{"formula": "Ge-I", "case": "substitutional Be dopant (Be_{Ge})", "xc": "r²SCAN with HSE06 band edges", "remark": "a further charge may be stable; this method missed its lab check", "maximum stable charge state [e]": 0.00, "lower end of the stable charge-state range [e]": -2}
{"formula": "low-density amorphous structure of InGaZnO₄ at 4.75 grams per cubic centimetre", "case": "O atom (neighbours Ga at 1.96 Å (which has 4 O), Ga at 1.97 Å (4 O), Zn at 2.07 Å (3 O), Zn at 2.07 Å (4 O); 1.94 Å from the defect) at an O vacancy holding one H (charge +1; as H on metal; the missing O was bonded to 1 In, 1 Ga and 1 Zn; nearest metals Zn at 1.8 Å, Ga at 2.2 Å, In at 2.2 Å, Ga at 3.2 Å and Zn at 3.7 Å)", "xc": "LAK on r²SCAN geometries", "remark": "such values missed their lab check; a learned potential made the glass", "¹⁷O C_Q [MHz]": -1.98, "ηQ": 0.59}
{"formula": "a-Ga-Zn-O (cation ratio Ga:Zn = 1:5)", "case": "Zn atom (with a share of the trapped electrons; neighbours O at 1.91, 2.05 and 2.37 Å; nearest metal Zn at 2.50 Å; 2.4 Å from the defect) at interstitial H (charge -1; as a hydroxyl; nearest metals Zn at 2.3 Å, Zn at 2.4 Å, Ga at 2.5 Å, Zn at 2.5 Å and Zn at 2.6 Å)", "xc": "r2SCAN meta-GGA", "remark": "not checked against measurements; a learned potential made the glass; it may ionize in a larger cell; metals trap two of the electrons, and in HSE06 such forms are almost never as stable as charge +1; includes a lasting rearrangement of the glass; without the cell's charged background, about 0.2 eV higher per unit of positive charge; with the core hole its sign may differ", "Zn 1s binding energy shift without final-state effects, relative to the Zn average in the defect-free film [eV]": 0.55, "defect-induced initial-state shift in the Zn 1s binding energy of the same atom [eV]": 0.64}
{"formula": "isolated neutral Sc–W atom pair", "case": "lowest state found, referenced to the free atoms", "xc": "scalar-relativistic LDA", "remark": "not checked against measurements; lacks spin-orbit coupling, which matters here", "interaction energy at a separation of 1 Å [eV]": 128.5, "interaction energy at a separation of 1.1 Å [eV]": 77.98, "interaction energy at a separation of 1.2 Å [eV]": 46.70, "interaction energy at a separation of 1.3 Å [eV]": 26.66, "interaction energy at a separation of 1.4 Å [eV]": 14.05, "interaction energy at a separation of 1.5 Å [eV]": 6.316}
{"formula": "the reaction cyclo[C(CH(CH3)2)CHCHC(CH3)(O)CHCH]* + O* → cyclo[C(CH(CH3)2)CHCC(CH3)(O)CHCH]* + OH* on Ru(10-15)", "xc": "harmonic transition-state theory on optB88-vdW//rev-vdW-DF2", "remark": "the same calculation in rev-vdW-DF2 missed its lab check on barriers; a much lower path may exist", "lg(kf/s⁻¹) at 200 °C, site-normalised, unit coverages": -5.6, "lg(kf/s⁻¹) at 300 °C, site-normalised, unit coverages": -2.4, "lg(kf/s⁻¹) at 400 °C, site-normalised, unit coverages": -0.2, "log₁₀(k_−1/s⁻¹), reverse step, per site with θ = 1 for each reacting adsorbate, T = 300 °C": 0.6}
{"formula": "addition reaction MoO₂Cl₂ + NH₃ → Mo(NH₂O)(OH)Cl₂ in the gas phase", "xc": "transition-state theory with Eckart tunneling on r²SCAN-D4//ωB97X-D3(BJ)", "remark": "not checked against measurements; spin-contaminated; part of the path wasn't followed, so the barrier may be higher; needs a change of spin, so may be far slower; may be far slower at low pressure", "log10 of the HPL rate coefficient (cm³ molecule⁻¹ s⁻¹) on the singlet PES at 100 °C": -61.3, "log10 of the HPL rate coefficient (cm³ molecule⁻¹ s⁻¹) on the singlet PES at 200 °C": -51.2, "log10 of the HPL rate coefficient (cm³ molecule⁻¹ s⁻¹) on the singlet PES at 300 °C": -44.6, "log10 of the HPL rate coefficient (cm³ molecule⁻¹ s⁻¹) on the singlet PES at 400 °C": -40.0}
{"formula": "antipolar Pbca phase of ZrO₂ with 6.25% Ce substitution on the cation sublattice", "case": "in-plane cell vectors of the polar phase's (001) plane scaled by -3% biaxial strain, own orientation of lowest energy, one special quasi-random Zr₃₀Ce₂O₆₄ cell", "xc": "DFT (PBEsol)", "remark": "not checked against measurements", "total energy difference with respect to the Pca2_1 ferroelectric film [meV per formula unit]": -76.6}
{"formula": "TiN(111), with a full layer of O in the places of the next N, and H on one O in three", "case": "C atom (in C4HF5, which has no bond to the surface; bonded to H and 2 C) of reacted hexafluorobutadiene (split into C4HF5 (with H from the slab, with no bond to the surface) and HF (with H from the slab, with no bond to the surface)), coverage 1.08 per nm²", "xc": "r²SCAN on r²SCAN+rVV10 geometries", "remark": "an idealized termination; other products may be lower; a charge-transfer final state, so the main line may lie higher", "Bader atomic charge q(C) in the core-hole final state, hole charge counted [e]": -1.20, "ΔN_Bader of the adsorbate (core-hole state minus ground state, overestimates charge transfer)": 0.49}
{"formula": "tetragonal (P42/nmc) phase of ZrO₂ doped with Lu on 6.25% of cation sites, with 1.56% of the O sites vacant for charge compensation", "case": "in-plane cell vectors of the polar phase's (111) plane scaled by -2% biaxial strain, own orientation of lowest energy, one special quasi-random Zr₃₀Lu₂O₆₃ cell", "xc": "DFT (PBEsol)", "remark": "not checked against measurements", "computed bandgap (counting any defect levels) [eV]": 3.9}
{"formula": "Si-Si bond-breaking attack of HF₂⁻(aq) on the SiF₃-SiH₃ cluster model of silicon", "case": "extra explicit waters: 3, etchant: 1 M, mechanism: associative", "xc": "ωB97M-V/SMD//B3LYP-D4", "remark": "this method missed its lab check", "E_elec(PC) rel. to isolated reactants [kJ/mol]": -228.6}
{"formula": "CH3C(C)(CH3)NH2 adsorbed on Ir(111)", "xc": "rev-vdW-DF2", "remark": "this method missed its lab check", "E_f [CH₄(g)/NH₃(g)/H₂(g) reference] [eV]": 1.88}
{"formula": "isolated neutral Be–Pt atom pair", "case": "lowest state found, referenced to the free atoms", "xc": "scalar-relativistic Hartree-Fock", "remark": "not checked against measurements", "interaction energy at a separation of 0.15 Å [eV]": 9050.7, "interaction energy at a separation of 0.2 Å [eV]": 4993.9, "interaction energy at a separation of 0.25 Å [eV]": 3058.9, "interaction energy at a separation of 0.3 Å [eV]": 2011.0, "interaction energy at a separation of 0.35 Å [eV]": 1372.7, "interaction energy at a separation of 0.4 Å [eV]": 959.0}